First-principles data

Q: What does revPBE give for the (001) surface of Sr in Fm-3m (9.0 Å film) (remark: doubtful: it includes the strain energy of another functional's geometry)?
A: The E_surf is 0.30 J/m^2.